DFT results

1. Zr2Te3F2 (space group P2_1): r2SCAN+rVV10 ρ 5.59 g/cm3, energy relative to competing phases 62 meV/atom, crystal binding energy relative to isolated atoms 5.11 eV per atom, density of states at the Fermi level 0.13 per eV per atom